Computed values

r2SCAN meta-GGA run on Na2S4TiZn (No. 82) finished: bulk modulus = 36 GPa
the study of doping limits (r²SCAN, against HSE06's band edges) run on CdSnN2 (Pna21) finished: p-type doping limit above the valence-band top = 1.47 eV, n-type doping limit below the conduction-band bottom = -2.21 eV
HSE06 hybrid DFT run on Y11AgNb3ReO28 (P1) finished: volume = 13.3 Å³ per atom
r2SCAN meta-GGA run on AlGa2Sc (No. 164), (10-10) surface plane finished: surface energy = 1.18 J/m²
r²SCAN+U+rVV10 run on Cu3H2O12Si4 (No. 2) (remark: the magnetic order is undecided) finished: net magnetic moment = 0.05 μB per atom
r²SCAN+U, harmonic run on O4SnTi (No. 51) finished: lowest optical phonon at Γ (negative if imaginary) by r2SCAN+U = 48 cm⁻¹, highest phonon at Γ without the LO shift by r2SCAN+U = 807 cm⁻¹, lowest phonon among the waves that double the cell (negative if imaginary) by r2SCAN+U = 35 cm⁻¹, most imaginary phonon (negative, or 0 if there is none) by r2SCAN+U = 0 cm⁻¹, top of the phonon spectrum by r2SCAN+U = 830 cm⁻¹, mean phonon frequency by r2SCAN+U = 385 cm⁻¹
r2SCAN meta-GGA run on BaBiNO5 (No. 8) finished: density = 5.49 g/cm³, energy above competing phases = -19 meV/atom, cohesive energy = 4.38 eV/atom
HSE06 hybrid DFT run on pyrite-type O2Zn finished: net magnetic moment = 0.00 μB per atom
r2SCAN meta-GGA run on As2Cu3Mn (No. 129) finished: net magnetic moment = 0.00 μB per atom
the study of a defect (r²SCAN+rVV10, against HSE06's band edges) run on CaSSeSn (No. 160), H interstitial (H(i)) finished: defect's formation energy in mid-gap, under the growth that favours it = 1.38 eV
r²SCAN, with faces that a learned potential relaxed and DFT didn't run on Li7Ru6O18 (C2/m) finished: formation energy of a 5 nm particle, from slabs that a learned potential relaxed and DFT didn't = -1.442 eV per atom
r2SCAN meta-GGA run on NaLi17O9 (Imm2) finished: formation energy = -1.92 eV per atom
DFT (PBEsol) run on Sc5Ta6N12 (R-3m) finished: volume = 10.5 Å³ per atom
HSE06 hybrid DFT run on O4Pb3 (No. 55) finished: computed least direct gap = 2.65 eV, computed band gap with spin-orbit coupling = 2.00 eV, density = 9.31 g/cm³, energy above competing phases = 54 meV/atom [experiment: O4Pb3 (P42/mbc): band gap 2.1 eV (diffuse reflectance spectroscopy), density 9.1 g/cm³ (298 K)]
r2SCAN meta-GGA run on Cs12Ag5BiAuTa5Te20Se4 (F222), (031) surface (remark: perhaps lowered by a distortion) finished: surface energy = 0.09 J/m²
r²SCAN+rVV10 run on Ca2Pt (No. 140) finished: density = 5.87 g/cm³, cohesive energy = 4.24 eV/atom, states at Fermi level = 0.523 per eV per atom
DFT (PBEsol) run on C4Hf6Sn3 (No. 194) finished: formation energy = -0.83 eV per atom
r2SCAN meta-GGA run on Ca5Mg4N6 (No. 12) finished: shear modulus = 62 GPa, Young's modulus = 153 GPa
HSE06 without dispersion (on r²SCAN+U+rVV10's structures) run on H4MnO8P2 (No. 15), scheme: MBD-FI, parts: layers finished: exfoliation energy in HSE06 without a dispersion term = -1.5 meV/Å²
r2SCAN meta-GGA run on Co2SnTh (No. 225) finished: bulk modulus = 122 GPa
r²SCAN+rVV10 run on Ge2H4Mg3O9 (No. 157) finished: formation energy = -2.06 eV per atom
r2SCAN meta-GGA run on Na5S8VW (No. 81) finished: density = 2.80 g/cm³, energy above competing phases = 24 meV/atom, cohesive energy = 3.88 eV/atom
r²SCAN+rVV10 run on Hf2Ge2TeSe (P4mm) finished: formation energy = -0.92 eV per atom
the study of doping limits (r²SCAN, against HSE06's band edges) run on CuP15 (P21/c) finished: p-type doping limit above the valence-band top = 0.76 eV, n-type doping limit below the conduction-band bottom = 0.58 eV, lower doping limit = 0.58 eV
r2SCAN meta-GGA run on SrRu2Si2 (I4/mmm) finished: net magnetic moment = 0.00 μB per atom
r²SCANh run on LiNb6O12 (No. 15) finished: formation energy = -2.70 eV per atom
derived from the study of a defect (r²SCAN, against HSE06's band edges), and from the study of self-trapping (r²SCAN, with the carrier's self-interaction removed) run on Mg2O4Ti (No. 91) finished: cost of replacing a hole by a proton = -1.23 eV
HSE06 with spin-orbit coupling run on CuBe2GaTe4 (Pmn21) finished: computed band gap = 1.37 eV
r2SCAN meta-GGA run on B24Co35PtY12 (No. 65) finished: shear modulus = 139 GPa, Young's modulus = 341 GPa
r2SCAN meta-GGA run on C16Mg7O48OsZn8 (No. 148) finished: density = 4.11 g/cm³, energy above competing phases = 33 meV/atom, cohesive energy = 5.42 eV/atom
DFT-LDA run on Ge2Ir3Lu (No. 74) finished: density = 15.29 g/cm³, energy above competing phases = 124 meV/atom, states at Fermi level = 0.18 per eV per atom
HSE06, as a correction to r²SCAN+rVV10 run on ordered Ge0.05Si0.95C (No. 6), (010) surface plane, against: TiO2 finished: ionisation energy by HSE06 = 6.17 eV, electron affinity by HSE06 = 3.11 eV